Calculated properties

Sn2ZrO6 (space group P-31m, No. 162) by DFT-r2SCAN -> shear modulus 102 GPa, Young's modulus (Y) 261 GPa
Y5AsS4 (space group Immm, No. 71) by DFT-r2SCAN -> shear modulus 52 GPa, Young's modulus (Y) 133 GPa
Mg5NdSb4 (space group P-3m1, No. 164) by r²SCAN+rVV10 -> shear modulus 21 GPa, Young's modulus (Y) 55 GPa
Zr4RhSi (space group I422) by DFT-r2SCAN -> shear modulus 37 GPa, Young's modulus (Y) 101 GPa
AgTlSe (space group Pnma, No. 62) by r²SCAN+rVV10 -> shear modulus 14 GPa, Young's modulus (Y) 39 GPa
TlTaTi2 (space group P4/mmm, No. 123) by DFT-r2SCAN -> shear modulus 56 GPa, Young's modulus (Y) 144 GPa
CdCaF4 (space group I41/amd, No. 141) by r²SCAN+rVV10 -> shear modulus 40 GPa, Young's modulus (Y) 106 GPa
Sc5Ge2Se2 (space group Cmce, No. 64) by DFT-r2SCAN -> shear modulus 47 GPa, Young's modulus (Y) 118 GPa